{"formula": "Zr3P", "sg": "P42/n", "case": "(001) surface", "xc": "r2SCAN", "surface formation energy [J m-2]": 1.9}
{"formula": "Hf3P", "sg": "I-4", "case": "(001) surface plane", "xc": "r2SCAN", "surface formation energy [J m-2]": 2.1}
{"formula": "HfTa3N6", "sg": "P21/m", "case": "(20-1) surface plane", "xc": "r2SCAN", "surface formation energy [J m-2]": 1.4}